We ran MPB, on r²SCAN with the gap of HSE06 on tetragonal HgBeSe2 in #122 and found that its minimum waveguide pitch (two guides, λ = 1310 nm) is 1141 nm.